{"formula": "amorphous SiO2 with 4.1 OH per nm²", "case": "reaction [CHO2]* + HfCp(NMe2)3 → NMe2* + [CHO2]Hf(C5H5)(NMe2)2 (HfCp(NMe2)3 = (cyclopentadienyl)tris(dimethylamido)hafnium) at a full inhibitor layer of HCOOH (bound by HCOOH + OH* → CHO2* + H2O; 4.1 per nm²), 1.45 nm² cell, gas at 10 Pa", "xc": "transition-state theory on optB88-vdW//r2SCAN+rVV10", "remark": "not checked against measurements; one patch of a glass that a learned potential made; the slab has a lower form; with estimated vibrations", "E_a(from adsorbed state, 250 °C) in the Arrhenius rate law [eV]": 1.52, "log10[k(250 °C)/s⁻¹] for the adsorbed precursor state reacting": -5.3, "log10(k_−1/s⁻¹) for the reverse step at 250 °C": 2.6, "log10 of the reaction probability at 250 °C": -16.9}
{"formula": "amorphous Al₂O₃ surface with an OH density of 7.2 nm⁻²", "case": "reaction OH* + phenol → OPh* + H2O, A = 1.11 nm², P = 10 Pa", "xc": "transition-state theory on rev-vdW-DF2//r2SCAN+rVV10", "remark": "this method missed its lab check on sticking probabilities; includes a surface proton's move; one patch of a glass that a learned potential made; the slab has a lower form", "E_a(from adsorbed state, 250 °C) in the Arrhenius rate law [eV]": 0.74, "log10[k(250 °C)/s⁻¹] for the adsorbed precursor state reacting": 5.4}
{"formula": "clean (0001) facet of Ru", "case": "reaction Ti(NMe2)4 → C8H23N4Ti* + H* (by C-H scission; Ti(NMe2)4 = tetrakis(dimethylamido)titanium), A = 1.01 nm², P = 10 Pa", "xc": "transition-state theory on r2SCAN+rVV10", "remark": "this method missed its lab check on sticking probabilities; crowded by its periodic images", "E_a(from adsorbed state, 250 °C) in the Arrhenius rate law [eV]": 0.29, "log10(ν / s⁻¹) of the reaction out of the adsorbed state at 250 °C": 13.1, "log10[k(250 °C)/s⁻¹] for the adsorbed precursor state reacting": 10.3, "log10(k_−1/s⁻¹) for the reverse step at 250 °C": 3.4, "log10 of the reaction probability at 250 °C": 0.0}
{"formula": "clean (111) facet of Cu", "case": "reaction Hf(NMe2)4 → C8H23HfN4* + H* (by C-H scission; Hf(NMe2)4 = tetrakis(dimethylamido)hafnium) at a full inhibitor layer of 1,2,4-triazole (bound by triazole → C2H2N3* + ½ H2; 5.4 per nm²), less one molecule per cell,, A = 1.48 nm², P = 10 Pa", "xc": "transition-state theory on rev-vdW-DF2//r2SCAN+rVV10", "remark": "not checked against measurements; the inhibitors move aside, over an unknown barrier; with estimated vibrations", "E_a(from adsorbed state, 250 °C) in the Arrhenius rate law [eV]": 0.52, "log10[k(250 °C)/s⁻¹] for the adsorbed precursor state reacting": 8.0, "log10(k_−1/s⁻¹) for the reverse step at 250 °C": 3.8, "log10 of the reaction probability at 250 °C": -3.4}
{"formula": "a-Si₃N₄ surface bearing 4.3 NH₂ groups and 4.3 NH groups per nm²", "case": "reaction N-H* + Ru(EtCp)2 → N-Ru(EtCp)* + EtCpH (Ru(EtCp)2 = bis(ethylcyclopentadienyl)ruthenium) at a full inhibitor layer of butanal (bound by butanal → C4H8O*; 0.9 per nm²), A = 1.16 nm², P = 10 Pa", "xc": "transition-state theory on HSE06-D3(BJ)//r2SCAN+rVV10", "remark": "not checked against measurements; its edge-sharing tetrahedra may be unusually reactive; one patch of a glass that a learned potential made; the slab has a lower form; with estimated vibrations", "E_a(from adsorbed state, 250 °C) in the Arrhenius rate law [eV]": 2.62, "log10[k(250 °C)/s⁻¹] for the adsorbed precursor state reacting": -12.3, "log10(k_−1/s⁻¹) for the reverse step at 250 °C": 6.4, "Arrhenius-form activation energy for release of the gaseous product from the surface at 250 °C [eV]": 0.89, "common logarithm of k_des in s⁻¹ for the volatile product at 250 °C": 9.8, "log10 of the reaction probability at 250 °C": -20.2}
{"formula": "amorphous HfO₂ surface with an OH density of 6.7 nm⁻²", "case": "reaction WCl5 → WCl4* + Cl*, A = 1.19 nm², P = 10 Pa", "xc": "transition-state theory on r2SCAN+rVV10", "remark": "this method missed its lab check on sticking probabilities; a higher saddle may lie on the way; includes a rearrangement of the surface; one patch of a glass that a learned potential made; other bonds change too", "E_a(from adsorbed state, 250 °C) in the Arrhenius rate law [eV]": 0.38, "log10(ν / s⁻¹) of the reaction out of the adsorbed state at 250 °C": 11.9, "log10[k(250 °C)/s⁻¹] for the adsorbed precursor state reacting": 8.2, "log10 of the gross forward rate per site in s⁻¹ at 250 °C, not corrected for the reverse reaction": 4.1}
{"formula": "bare TiN(100) surface", "case": "reaction [C4H7O]* + Ru(EtCp)(dmpd) → dmpd* + [C4H7O]Ru(EtCp)* (Ru(EtCp)(dmpd) = (2,4-dimethylpentadienyl)(ethylcyclopentadienyl)ruthenium) at a full inhibitor layer of butanal (bound by butanal → C4H7O* + ½ H2; 5.6 per nm²), less one molecule per cell,, A = 1.78 nm², P = 10 Pa", "xc": "transition-state theory on rev-vdW-DF2//r2SCAN+rVV10", "remark": "not checked against measurements; a structure isn't fully relaxed; from a constrained structure, not a true saddle; with estimated vibrations", "E_a(from adsorbed state, 250 °C) in the Arrhenius rate law [eV]": 5.03, "log10[k(250 °C)/s⁻¹] for the adsorbed precursor state reacting": -34.9, "log10 of the reaction probability at 250 °C": -49.3}
{"formula": "clean (110) facet of W", "case": "reaction Ru(tmm)(CO)3 → C7H5O3Ru* + H* (by C-H scission; Ru(tmm)(CO)3 = tricarbonyl(trimethylenemethane)ruthenium) at a full inhibitor layer of butylphosphonic acid (bound by BuPO3H2 → PC4H10O3* + ½ H2; 5.4 per nm²), less one molecule per cell,, A = 1.48 nm², P = 10 Pa", "xc": "transition-state theory on optB88-vdW//r2SCAN+rVV10", "remark": "not checked against measurements; an unconfirmed saddle; the reference layer relaxed to a lower form; with estimated vibrations", "E_a(from adsorbed state, 250 °C) in the Arrhenius rate law [eV]": 1.76, "log10[k(250 °C)/s⁻¹] for the adsorbed precursor state reacting": -6.6, "log10(k_−1/s⁻¹) for the reverse step at 250 °C": 11.1, "log10 of the reaction probability at 250 °C": -19.6}
{"formula": "clean (110) facet of Mo", "case": "reaction MoO2Cl2 → MoO2Cl2* (between the inhibitors) at a full inhibitor layer of ethanethiol (bound by EtSH → C2H5S* + ½ H2; 5.9 per nm²), A = 1.54 nm², P = 10 Pa", "xc": "transition-state theory on optB88-vdW//r2SCAN+rVV10", "remark": "not checked against measurements; from a constrained structure, not a true saddle; the adsorbed precursor is ionized, so this holds only at about one per cell; the inhibitors move aside, over an unknown barrier; the top may be a constrained point on the way into the layer; with estimated vibrations", "E_a(from adsorbed state, 400 °C) in the Arrhenius rate law [eV]": 1.06, "log10[k(400 °C)/s⁻¹] for the adsorbed precursor state reacting": 4.2}
{"formula": "Cu₂O(100) with 5.6 bridging OH/nm² (model of native copper oxide)", "case": "reaction [C2H3O2]* + Ru(tmm)(CO)3 → [C2H3O2]Ru(tmm)(CO)2* + CO (Ru(tmm)(CO)3 = tricarbonyl(trimethylenemethane)ruthenium) at a full inhibitor layer of acetic acid (bound by AcOH + OH* → C2H3O2* + H2O; 5.6 per nm²), A = 1.43 nm², P = 10 Pa", "xc": "transition-state theory on HSE06-D3(BJ)//r2SCAN+rVV10", "remark": "not checked against measurements; an unconfirmed saddle; with estimated vibrations", "E_a(from adsorbed state, 250 °C) in the Arrhenius rate law [eV]": 1.70, "log10[k(250 °C)/s⁻¹] for the adsorbed precursor state reacting": -4.0, "log10(k_−1/s⁻¹) for the reverse step at 250 °C": 7.8, "log10 of the reaction probability at 250 °C": -18.4}